Simulation summary

ZrTi2Si3O12 (P1, No. 1) was studied in DFT-PBE, where its energy of mixing from TiSiO4 and ZrSiO4 in the P2 structure equals -1.636 meV/atom.